Calculations on Ag2InAsSe4 (Aem2) with GW (G0W0 from HSE06) yield a theoretical band gap of 2.04 eV.
With r2SCAN+D3(BJ)-ATM, we obtain for a neutral calcium vacancy in CaSb3 (calcium antimonide) (No. 12) (32-atom host supercell) a density of states within about 0.4 eV of the Fermi level of 0.263 states/eV per atom.